F6LiMgTi (P312)
functional: HSE06
remark: with a line 68% as strong at 408 cm⁻¹
wavenumber of the most intense Raman band calculated with HSE06: 541 cm⁻¹

(001)-oriented Pb3Ra4Sn surface (Pmm2), alternative termination
functional: r²SCAN
surface energy per unit area: 0.26 J/m2